DFT results

slab model of the tetragonal Hf₀.₅Zr₀.₅O₂ (001) surface (P42/nmc, free-standing, 6 cation layers), Miller indices referred to a 3.6 × 3.6 × 5.2 Å cell, alternating Hf and Zr planes, 1 NH₃ adsorbed per 26 Å² cell on each surface by HSE06 on r2SCAN+rVV10 geometries (remark: not checked against measurements; the film left that phase as it relaxed, and what it became depends on the search; the bare film is only metastable) -> energy change from the bare film (per NH3 taken up, negative if favorable) -1.437 eV
Cu(111) (clean surface), surface Cu atom (bonded to 9 Cu, and to Nb of the adsorbate; level with the adsorbate-free surface's top heavy atom) beside intact adsorbed NbF5, θ = 1.14 nm⁻² by PBEsol ΔSCF on r2SCAN+rVV10 geometries (remark: its lab check passed, but had no case like this) -> core-level Cu 2p3/2 binding energy (from the Fermi level, calibrated to one measured line) 932.70 eV, core-level Cu 2p3/2 binding-energy shift (relative to the substrate's own line) -0.11 eV
SiO₂(101) (α-cristobalite, 4.9 single silanols/nm²), band of the O-H stretch of OH bonded to Si (one mode per cell) at the reacting site before the step Sn-O-H* + HfCl4 → Sn-O-HfCl3* + HCl (earlier: SnCl4 binds at O-H and loses Cl as HCl, then H2O replaces the grafted group's Cl with OH, releasing HCl (three times)), lateral cell size 1.6 nm² by r2SCAN+rVV10 -> mean length of the stretching bonds 0.963 Å, Cartesian force constant between the bond's two atoms (along the bond) 49.5 eV/Å²
O2 adsorbed on Rh(211) precovered with 5.6 Cl per nm², 1.07 nm² cell by RPBE//rev-vdW-DF2 (remark: the same calculation in rev-vdW-DF2 missed its lab check on clean surfaces; an adsorbed state may be short-lived) -> adsorption energy (negative if bound) -0.10 eV
initially bare α-MoO3(010), after replacing 5.4 O per nm² by 2 Cl each, 1.29 nm² cell by r2SCAN+rVV10 (remark: a rebuilt layer, which a real surface needn't reach; the slab may be too thin) -> highest occupied level of the slab's upper half (relative to vacuum) -7.94 eV, lowest unoccupied level of the slab's upper half (relative to vacuum) -6.30 eV
c-BN, B-site vacancy neighboring Si incorporated on the B sublattice, charge +1, spin 3/2, about Cs symmetry, nucleus: N with 2 B at 1.52 Å and 1 Si at 1.65 Å, 2.6 Å from the atom with the most spin by r2SCAN on HSE06 geometries (remark: in a test radical the isotropic part was over 25% off the all-electron value) -> isotropic ¹⁴N hyperfine coupling a 19.8 MHz, axial ¹⁴N hyperfine coupling b (A∥ = a + 2b) 5.30 MHz
aqueous InCl₂(H₂O)-OIn(OH)₂(H₂O) + HF₂⁻ reaction (In–O cleavage, In₂O₃ cluster model), 3 extra explicit H2O, [etchant] = 1 M, incoming ligand coordinates to the metal first by ωB97M-V/C-PCM//B3LYP-D4 (remark: this method missed its lab check; the change with temperature is unreliable; the metal has fewer neighbors than in many solids, so may react far more easily than its film; the metal may hold too few waters; ωB97M-V's barriers on metals are below measured ones; forms with a further bridge, which can be much lower, were left out) -> log10 of the Eyring rate per bond in s⁻¹ (80 °C, 1 mol/L of etchant) 5.8
B3-type Al₀.₇₅Sc₀.₂₅N with cation-site occupancies of 4.17% Ca and 4.17% Si, fully relaxed, single Al₃₂Sc₁₂Si₂Ca₂N₄₈ SQS by r2SCAN+rVV10 -> mean Bader charge of Al 2.48 e, mean Bader charge of Sc 1.85 e, mean Bader charge of Ca 1.40 e, mean Bader charge of Si 3.12 e, mean Bader charge of N -2.31 e
O-deficient site (V_O) with added H close to the a-ZrO₂/a-Al₂O₃ interface, within non-crystalline Al₂O₃, 0.1 Å from interface no. 1 by HISS (remark: one site in one model; the passivant doesn't stay bonded at the defect; the defect moves or rebonds away from this site; includes a wider rearrangement of the stack; the same calculation in HSE06 missed its lab check) -> transition level above valence band of amorphous ZrO2 (+3/+1) 4.26 eV
reaction AlH(CH3)2* → Al(CH3)2* + H* on Al/Sc-terminated Al3Sc(111) precovered with 2.5 (MeCp) per nm², simulation cell of 2.03 nm² in the surface plane by RPBE//rev-vdW-DF2 (remark: this method puts whole depositions too far uphill; the surface itself rearranges; the layer rearranges into a higher form than its reference, and a lower one may exist; may include a further rebuilding of the surface) -> reaction energy (each species adsorbed separately) -0.17 eV
4H-SiC [P63mc], B on Si's site next to S on C's site, 4H polytype, charge 0, C3v symmetry by r2SCAN meta-GGA -> mean distance from B to 3 C neighbours (for the defect's B) 1.694 Å, net spin moment 1 μB
Gd-substituted wurtzite GaN (33.3% cation-site substitution), (0001) thin film, in-plane biaxial strain -2%, one Ga₃₂Gd₁₆N₄₈ quasirandom supercell, homogeneous ferroelectric switching along the path through the planar h-BN-like configuration by DFT-LDA (remark: not checked against measurements) -> switching barrier 412.6 meV per formula unit, energy of the reversed state relative to the start, with the dopants left in place 3.0 meV per formula unit
dissociation of adsorbed CH₃N(CH₂)CH₂CH(CH₃)O into adsorbed CH₃NCH₂CH(CH₃)O and CH₂ on the (101) surface of θ-CuAl₂, Al/Cu-terminated by harmonic transition-state theory on RPBE//rev-vdW-DF2 (remark: the surface itself rearranges) -> log10 of the forward rate constant in s⁻¹ (200 °C) 1.7, log10 of the forward rate constant in s⁻¹ (300 °C) 3.8, log10 of the forward rate constant in s⁻¹ (400 °C) 5.3
water attack on cluster-modeled SiCN (SiF₃-NHCH₃) with Si-N bond rupture in aqueous solution, +3 explicit H2O, pure H2O, associative by ωB97M-V/C-PCM//B3LYP-D4 (remark: this method missed its lab check; a structure keeps a stray imaginary mode) -> Gibbs energy of the second transition state relative to the separated reactants (H transfer, 25 °C) 25.4 kJ/mol
gas-phase dissociation Sn(NMe2)3⁺ → Sn(NMe2)2 + NMe2⁺ (rearranged) by ωB97M-V//ωB97X-D3(BJ) (remark: not checked against measurements) -> dissociation energy at 0 K 0.26 eV
bixbyite In₂O₃, Cd incorporated on the In sublattice, 6-fold O-coordinated In site, mean distance 2.19 Å, total magnetic moment 2 μB for q = +1 and 1 μB for q = 0 by DD-r2SCAN (remark: the same atoms are lower as another defect) -> mass-weighted displacement ΔQ between the charge states (+1/0) 3.71 amu^½ Å, largest displacement of an atom between the charge states (+1/0) 0.19 Å
gaseous RuH(PH2)(CO)3 by ωB97X-D3(BJ) -> dipole moment 0.57 D
amorphous In-Zn oxide (In:Zn = 2:1), Zn atom (bonded to 4 O; 3.71 Å from the defect) at an O vacancy (charge +2; the missing O was bonded to 3 In and 1 Zn; nearest metals In at 2.3 Å, Zn at 2.4 Å, In at 2.7 Å, In at 2.8 Å and In at 3.0 Å) by HSE06 on r2SCAN geometries (remark: such values missed their lab check; a learned potential made the glass; includes a lasting rearrangement of the glass) -> quadrupole coupling C_Q of ⁶⁷Zn 20.9 MHz
Si(001) surface covered with SiO₂, Si dangling bond (backed by three Si, a centre of the Pb family) near the interface, 0.9 Å into the Si from interface 1, total charge 0, reaction: Si-Cl + H2O → Si-OH + HCl by r2SCAN meta-GGA (remark: one path at one site in one model; the products have a lower arrangement; only H's modes are counted; not checked against measurements) -> zero-point correction to the forward barrier (with hydrogen) -0.127 eV, zero-point correction to the forward barrier (with deuterium) -0.090 eV, zero-point correction to the reverse barrier (with hydrogen) -0.025 eV, zero-point correction to the reverse barrier (with deuterium) -0.018 eV, zero-point correction to the reaction energy (with hydrogen) -0.102 eV, zero-point correction to the reaction energy (with deuterium) -0.072 eV
LaSi2 [I41/amd], interstitial O next to a vacancy of Si by LAK + defect scattering theory (remark: not checked against measurements) -> residual resistivity in the dilute limit (averaged over directions) 30.8 μΩ cm per at.%
gaseous RhCp(NCMe), name: (acetonitrile)(cyclopentadienyl)rhodium by ωB97M-V without VV10//ωB97X-D3(BJ) (remark: not checked against measurements) -> mean static electronic polarizability 17.8 Å³
amorphous mixed oxide of indium, gallium and zinc in the atomic proportions 1:4:1, Ga atom (bonded to 4 O; to 5 O without the defect; 2.19 Å from the defect) at an O vacancy holding two H (charge +2; as one H on metal and a hydroxyl; the missing O was bonded to 2 Ga and 1 Zn; nearest metals Ga at 1.9 Å, Ga at 2.2 Å, Zn at 2.6 Å, Ga at 3.0 Å and Ga at 3.6 Å) by LAK on r2SCAN geometries (remark: such values missed their lab check; a learned potential made the glass) -> quadrupole coupling C_Q of ⁷¹Ga -32.9 MHz
Mg/Pt(100), single adatom at a close-packed step by transition-state theory on r2SCAN+rVV10 (remark: this method missed its lab check on barriers; the program warned about an electronic state; the prefactor is assumed, and may be tenfold off) -> rate per path of descending the step by exchange (25 °C) 8.9e-07 s⁻¹, rate per path of descending the step by exchange (100 °C) 0.0053 s⁻¹, rate per path of descending the step by exchange (250 °C) 110 s⁻¹, rate per path of descending the step by exchange (400 °C) 26000 s⁻¹
RuSi [Pm-3m], He trapped at a vacancy of Si by RPBE on rescaled r2SCAN geometries (remark: not checked against measurements) -> log10 of the vacancies per host atom needed to trap half of the He (100 °C) -58.9, log10 of the vacancies per host atom needed to trap half of the He (400 °C) -32.5, log10 of the vacancies per host atom needed to trap half of the He (800 °C) -20.2